Task: estimate the mBJ result for AuLaOS in Cmme, No. 67.
Answer: hole effective mass (harmonic mean over directions) 0.453 m0

Q: What does r²SCAN give for InGaAlPTe3 in Cm?
A: The cell volume per atom is 29.7 Å³/atom.

Task: estimate the HSE result for RhPt2Zr2Y in I4mm, No. 107 (remark: doubtful: the cell and its end members may not have kept one structure).
Answer: mixing energy relative to YZr2Rh3 and YZr2Pt3 in the P4/mmm structure -2.201 meV per atom

Task: estimate the r²SCAN result for In7P2As2Sb3 in I-4m2 (remark: doubtful).
Answer: in-plane (⊥ c) lattice thermal conductivity at 300 K 11.61 W/m·K